DFT results

crystal & symmetry & case & experiment & method & remark & result \\
\hline
Sr$_2$NbPbO$_6$ & P4/mmm & - & - & DFT-PBEsol & - & N(E) within ~0.2 eV of E$_F$ 0.060 states/eV per atom \\
TaNbNi6 & Pmm2 & +0.75% biaxial strain in the (100) plane & - & DFT-PBE & - & N(E) within ~0.2 eV of E$_F$ 0.656 states/eV per atom; elastic strain energy 1.602 meV atom⁻¹; mean in-plane normal stress in the tension-positive convention 2.862 GPa \\
Ta$_2$NbMoC$_4$ & Cm & biaxial ε$_∥$ = +1.6%, (001) plane & - & optB88-vdW & - & N(E) within ~0.2 eV of E$_F$ 0.325 states/eV per atom \\
hcp Hf & P6$_3$/mmc & - & - & DFT-r2SCAN & - & N(E) within ~0.2 eV of E$_F$ 0.719 states/eV per atom \\
L12 Ni$_3$Fe & - & - & ordered moment = 3 μB (for Fe, ordered alloy, approximate value, neutron scattering) & SCAN & - & N(E) within ~0.2 eV of E$_F$ 0.582 states/eV per atom; spin polarization near the Fermi level -56.63 %; maximum local spin moment 3.200 μ_B \\
SnVS$_2$Se$_2$ & - & nanosheet & - & DFT (LDA) & - & N(E) within ~0.2 eV of E$_F$ 0.448 states/eV per atom; maximum local spin moment 0.000 μ_B \\
TaNbVC$_2$ & R3m & +0.75% uniaxial strain parallel to [0001] & - & DFT-r2SCAN & - & N(E) within ~0.2 eV of E$_F$ 0.374 states/eV per atom; elastic strain energy 0.847 meV atom⁻¹; stress along the uniaxial loading direction (positive for tension) 2.907 GPa \\
WReO$_6$ & P4/mmm & at 5 GPa & - & DFT-PBE & - & N(E) within ~0.2 eV of E$_F$ 0.164 states/eV per atom \\
HgZn$_2$In & F$\bar{4}$3m & - & - & DFT-PBEsol & - & N(E) within ~0.2 eV of E$_F$ 0.359 states/eV per atom; average band velocity magnitude at E$_F$ 16.10 10⁵ m/s \\
CrNbCSi & R3m & - & - & LAK & - & N(E) within ~0.2 eV of E$_F$ 0.390 states/eV per atom; average band velocity magnitude at E$_F$ 4.902 10⁵ m/s; spin polarization near the Fermi level -10.92 %; maximum local spin moment 2.111 μ_B \\
ordered Hf$_{0.5}$Zr$_{0.5}$N & P$\bar{3}$m1 & in the unit cell of HfMoN$_2$ & - & DFT-PBEsol & - & N(E) within ~0.2 eV of E$_F$ 0.438 states/eV per atom; average band velocity magnitude at E$_F$ 5.137 10⁵ m/s \\
L21 Co$_2$FeAl & - & +1.5% strain along the [001] axis, no transverse cell relaxation & - & DFT-PBE & doubtful & N(E) within ~0.2 eV of E$_F$ 0.257 states/eV per atom; spin polarization near the Fermi level 70.34 % \\
Nb$_6$CN$_2$ & P312 & - & - & DFT-PBE & - & N(E) within ~0.2 eV of E$_F$ 0.338 states/eV per atom \\
ordered W$_{0.5}$Mo$_{0.5}$O$_3$ & P4/mmm & - & - & DFT-PBE & doubtful & N(E) within ~0.2 eV of E$_F$ 0.068 states/eV per atom \\
LiPdSi$_2$ & Cmcm & - & - & WC & - & N(E) within ~0.2 eV of E$_F$ 0.415 states/eV per atom \\
PbSiGe$_2$ & Pmm2 & -1.6% uniaxial strain parallel to [100] & - & DFT-PBE & - & N(E) within ~0.2 eV of E$_F$ 0.099 states/eV per atom; elastic strain energy 1.670 meV atom⁻¹; stress along the uniaxial loading direction (positive for tension) -1.192 GPa \\